Computed values

formula & space group & system & method & conduction band minimum below the vacuum level [eV] & expt. \\
\hline
tellurantimony (Sb$_2$Te$_3$) & - & (01$\bar{1}$11) surface, top layer Te (out of SbTe), then Sb (out of SbTe) and Te, from the bulk band edges & r2SCAN+rVV10 & 4.3 & - \\
LaMnSbO & P4/nmm & (101) surface, top layer La, then MnO, from the bulk band edges & HSE06 & 1.9 & - \\
C2H6K3O8P & P-1 & (100) surface, ending in half a plane of O over H, from the bulk band edges & r2SCAN+rVV10 & 0.4 & - \\
2H-MoS2 & P63/mmc & (0001) surface, ending in S over Mo, from the bulk band edges & r2SCAN+rVV10 & 4.5 & MoS2 (P63/mmc): electron affinity 4 eV \\